Computed values

When ordered Sn<sub>0.5</sub>Ge<sub>0.5</sub>O [P4mm, #99] is calculated with rVV10, the enthalpy of formation is -1.3 eV per atom.
When AlGdO<sub>3</sub> [P3m1, #156] is calculated with LDA, the enthalpy of formation is -3.3 eV per atom. As measured, AlGdO3 (perovskite, Pnma) has a formation enthalpy of -1785 kJ/mol, or -3.7001 eV/atom (298 K).
We ran RPBE on MoNbZrN<sub>3</sub> [P2<sub>1</sub>/m, #11] (under uniaxial strain of +2% in the [001] direction) and found that its density of states N(E) averaged over approximately E<sub>F</sub> ± 0.4 eV is 0.224 states/eV per atom.
We ran HSE06 on a sheet of WS2 and found that its theoretical energy gap is 2.5 eV.
We ran r2SCAN on Gd2SeP [R-3m] (+1.5% biaxial strain in the (0001) plane, other dimensions held) (remark: doubtful) and found that its density of states N(E) averaged over approximately E<sub>F</sub> ± 0.2 eV is 0.376 states/eV per atom.
When a 2D sheet of SnCuO<sub>2</sub> (biaxial strain ε<sub>∥</sub> = +2.4%) is calculated with PBEsol, the average nearest-neighbour interatomic distance is 2.032 Å, the thickness d from the bottommost to the topmost atom is 1.443 Å, the minimum distance from O to its nearest neighbors is 1.959 Å and the longest O–neighbour distance in the first coordination sphere is 1.959 Å.
When CuPbCs<sub>2</sub>Br<sub>6</sub> [Fm-3m, #225] is calculated with r2SCAN+rVV10 (remark: doubtful), the density of states N(E) averaged over approximately E<sub>F</sub> ± 0.2 eV is 0.225 states/eV per atom.
When ZnAgMn<sub>6</sub>N<sub>2</sub> [P4/mmm, #123] is calculated with LAK (remark: doubtful: it includes the strain energy of another functional's geometry), the enthalpy of formation is 0.1 eV per atom.
When WNb<sub>2</sub>TaC<sub>4</sub> [R3m, #160] is calculated with PW91, the density of states N(E) averaged over approximately E<sub>F</sub> ± 0.2 eV is 0.357 states/eV per atom.
When ordered Ba<sub>0.5</sub>Sr<sub>0.5</sub>SnSe<sub>3</sub> [Imm2, #44] is calculated with r2SCAN, the lattice parameter a is 7.356 Å, the cell length b is 10.49 Å, the c is 7.533 Å, the density is 5.348 g/cm³ and the average nearest-neighbour interatomic distance is 2.799 Å.
When Co2OS [P-4m2] (no spin) is calculated with PW91 (remark: doubtful: it includes the strain energy of another functional's geometry), the total energy with respect to the ferromagnetically initialised solution is 19.64 meV per Co atom.
When ordered Mg<sub>0.5</sub>Cd<sub>0.5</sub>Se<sub>0.75</sub>Te<sub>0.25</sub> [Cm, #8] is calculated with PBE, the min. optical phonon freq. at Γ (imag. as negative) is 35.39 cm-1.
When SnTi<sub>2</sub>PbO<sub>6</sub> [P4/mmm, #123] is calculated with SevenNet-l3i5 (machine-learned potential), the V/N is 12 A^3/atom.
We ran MS2 on As<sub>2</sub>Se<sub>5</sub> [Fdd2, #43] and found that its electron band mass is 0.63 m_e.
When V2STe2 [P-6m2] (+1.8% shear strain between [1-100] and [11-20]) is calculated with PET-OMat-S (machine-learned potential), the E<sub>strain</sub> is 0.202 meV atom⁻¹ and the shear stress is 0.183 GPa.
When PbBaH<sub>6</sub> [R-3m, #166] (pressure: 16 GPa) is calculated with MACE-MPA-0 (machine-learned potential), the V/N is 11 A^3/atom.